r²SCAN gives ScAlB4 (P6/mmm) a heat of formation of -0.48 eV/atom. r²SCAN predicts that monoclinic thallium pyrophosphate (Tl4P2O7) (C2/c) (without spin polarization) has a heat of formation of -1.79 eV/atom. r²SCAN gives Ca2As (I4/mmm) (no spin) a heat of formation of -1.12 eV/atom. r2SCAN+D4 predicts that Rh2BiSb (P21/m) has a heat of formation of -0.37 eV/atom. r²SCAN predicts that triclinic Ru4Ir6Sb11Te9 (P1) has a heat of formation of -0.37 eV/atom. r2SCANh gives triclinic Zn16TiSi15N32 (P1) a heat of formation of -0.99 eV/atom. r²SCAN gives LuCuZn2O4 (P-3m1) a heat of formation of -2.09 eV/atom. r²SCAN gives tetragonal BaZnSe2 (I-42d) a heat of formation of -1.52 eV/atom. HSE gives tetragonal BaAs2N4 (I422) a heat of formation of 0.09 eV/atom. r²SCAN predicts that Co2GeAs3 (P21) has a heat of formation of -0.20 eV/atom. HSE predicts that Al5Cr2V5O18 (P-3) has a heat of formation of -2.84 eV/atom. r²SCAN predicts that orthorhombic CdGeSe2 (Pnma) has a heat of formation of -0.42 eV/atom.